Simulation summary

- Rh2MoO6 (P42/mnm), electrons: r2SCAN + spin-orbit coupling (remark: The undoped crystal's own electrons and holes change the coefficient by 10 μV/K or more up to 10²¹ per cm³ at 300 K, up to 10²¹ at 600 K and up to 10²¹ at 900 K, and the second set's often at heavier doping and lower temperature too. Those values, of which some even have their sign reversed, hang on the overlap, and on giving electrons and holes the same relaxation time. r2SCAN can close a real gap. HSE06 gives these bands a gap of 0.63 eV) highest power factor over relaxation time (300 K) 1.1 ×10¹⁰ W/(m K² s), highest power factor over relaxation time (600 K) 5.7 ×10¹⁰ W/(m K² s), highest power factor over relaxation time (900 K) 10 ×10¹⁰ W/(m K² s)